Calculations on a Ga atom (bonded to 4 O; 3.92 Å from the defect) at interstitial H (charge -1; as a hydroxyl; nearest metals Ga at 2.4 Å, Ga at 2.6 Å, Zn at 2.9 Å, In at 2.9 Å and Zn at 3.0 Å) in amorphous InGaZnO4 (a-InGaZnO4) with HSE06 on r²SCAN geometries (remark: such values missed their lab check; a learned potential made the glass; it may ionize in a larger cell; metals trap two of the electrons, and in HSE06 such forms are almost never as stable as charge +1; includes a lasting rearrangement of the glass) yield a C_Q (e²qQ/h) of ⁷¹Ga of 13.9 MHz.